Computed values

Calculations on monoclinic CoF5Lu [C2/c] with DFT-r2SCAN yield a total magnetic moment per atom of 0.43 μB/atom.
Calculations on monoclinic CuNpS2 [P2_1/c] with DFT-PBEsol yield a total magnetic moment per atom of 1.00 μB/atom.
With BEEF-vdW, we obtain for orthorhombic Co5Cu3 [Pmm2] (cell parameters taken from Rh3Co5) a total magnetic moment per atom of 1.06 μB/atom.
With DFT-HSE06, we obtain for HoFe3B2 [P6/mmm] (remark: doubtful: a reported test of magnetic order or of stability may not show what is said of it) a total magnetic moment per atom of 1.69 μB/atom.